* fourfold vacancy in polar HfO2 at Δμ(O) = −2 eV: r2SCAN (Freysoldt) relaxation energy of the first electron 1.16 eV, optical depth of the first electron 3.47 eV, binding energy 0.000 eV